La4ZnIn (space group P4/mmm) by GGA-PBEsol => basal-plane ρλ 9.247 10⁻¹⁶ Ω m², ρ × λ parallel to the c axis 18.36 10⁻¹⁶ Ω m², νH 0.313, longitudinal wave speed cL in a polycrystal 2.856 km s⁻¹, transverse sound velocity vt of the polycrystalline aggregate 1.490 km s⁻¹, θD from the mean sound velocity 160.7 K
TiNiAs (space group P63/mmc) by r²SCAN (remark: doubtful: it relaxed to a cell whose proportions differ from the given one's by over 8%) => mean atomic volume 14.3 Å³/atom
intermetallic BaPdAlGa (space group R3m, rhombohedral) by r²SCAN => ρ 5.556 g/cm^3, average nearest-neighbour interatomic distance 2.760 Å, lattice constant a 4.408 Å, cell parameter along the c axis 18.14 Å, average distance from the Al site to its 6 nearest neighbors 2.679 Å
PbNaSeI (space group R3m, rhombohedral) by PBE0 => calculated Eg 3.28 eV
CsRb2MnO4 (cesium rubidium manganese oxide) (space group I-4, tetragonal) by HSE => ρ 3.736 g/cm^3, average nearest-neighbour interatomic distance 2.124 Å, lattice constant a 5.852 Å, cell parameter along the c axis 10.97 Å, average distance from the Mn site to its 4 nearest neighbors 1.687 Å
intermetallic TaRu2Cu (space group I-4m2, tetragonal) by HSE => formation enthalpy -0.07 eV atom⁻¹
ordered CaLaAgSe0.5S2.5 (space group Cm, monoclinic) by SevenNet-0 (machine-learned potential) => Hill shear modulus 17.53 GPa, polycrystalline Young's modulus (Hill) 46.76 GPa, νH 0.334, longitudinal wave speed cL in a polycrystal 3.923 km s⁻¹, transverse sound velocity vt of the polycrystalline aggregate 1.959 km s⁻¹, θD from the mean sound velocity 224.9 K
ordered Mg0.25Zn0.75Se0.75Te0.25 (space group Amm2, orthorhombic) by rMS-RPBEl => formation enthalpy -0.72 eV atom⁻¹
YPd6Sb (yttrium palladium antimonide) (space group P4/mmm, tetragonal) by GGA-PBEsol => mean atomic volume 16.2 Å³/atom
intermetallic FeCu5Pt2 (space group I4/mmm, tetragonal) by EAM (force field) (remark: not the ground state) => bulk modulus 160 GPa
MgLa2TiO6 (magnesium lanthanum titanium oxide) (space group C2/m, monoclinic) by HSE06+BSE (remark: doubtful) => lowest direct exciton binding energy 0.760 eV, photon energy of the first optically allowed exciton resonance 4.461 eV, BSE refractive index at 589 nm 2.279
CaHg2Zn2Se5 (calcium mercury zinc selenide) (space group I-4m2, tetragonal) by PET-OMAD-S (machine-learned potential) => formation enthalpy -0.66 eV atom⁻¹
ScS (space group P63/mmc) by r²SCAN => density of states N(E) averaged over approximately EF ± 0.2 eV 0.535 states/eV per atom, Fermi velocity averaged over the Fermi surface 4.343 10⁵ m/s, Hill shear modulus 67.03 GPa, polycrystalline Young's modulus (Hill) 165.5 GPa, single-crystal elastic constant C11 167.4 GPa, single-crystal elastic constant C12 48.21 GPa
MgAl8 (space group I4/mmm) by GGA-PBEsol => mean atomic volume 16.8 Å³/atom
Fe8Ga2AlZn (space group P-1) by HSE => calculated Eg 0.00 eV
AuPt2 (space group P-3m1), on the lattice of IrPt2 by r²SCAN => average nearest-neighbour interatomic distance 2.740 Å, average distance from the Au site to its 12 nearest neighbors 2.774 Å
intermetallic Ti3Mo2 (space group R-3m, rhombohedral), +1% biaxial strain in the (0001) plane by r²SCAN => lattice constant a 4.539 Å, cell parameter along the c axis 13.78 Å, ρ 6.796 g/cm^3, average nearest-neighbour interatomic distance 2.647 Å, shortest center-to-vertex distance in the Ti coordination polyhedron 2.697 Å, maximum first-shell Ti–neighbour separation r_max 3.220 Å
GaAlS3 (gallium aluminum sulfide) (space group Cc, monoclinic) by PET-OMat-S (machine-learned potential) (remark: without LO-TO splitting) => highest-frequency Γ mode without LO–TO splitting 487 cm⁻¹
ordered Cs1.5Rb0.5LiP (space group Pm, monoclinic) by GGA-PBEsol => formation enthalpy -0.37 eV atom⁻¹
Sr2HfSnO6 (strontium hafnium tin oxide) (space group C2/m, monoclinic) by r²SCAN => mean atomic volume 13.5 Å³/atom
K3VS2Se2 (space group Cmm2) by GGA-PBEsol (remark: without LO-TO splitting) => highest-frequency Γ mode without LO–TO splitting 485 cm⁻¹
Ba2CaSiO5 (space group P-42m) by rigid-ion Morse (force field) => highest phonon frequency at q = 0 for the cell used in the calculation 893.6 cm⁻¹
intermetallic MgPt2Al (space group I4/mmm, tetragonal) by MACE-MPA-0 (machine-learned potential) => single-crystal elastic constant C44 80.88 GPa, νH 0.341, longitudinal wave speed cL in a polycrystal 4.418 km s⁻¹, transverse sound velocity vt of the polycrystalline aggregate 2.169 km s⁻¹, θD from the mean sound velocity 293.4 K
intermetallic Y2Cu2In (space group Immm, orthorhombic) by GGA-PBEsol => mean atomic volume 20.4 Å³/atom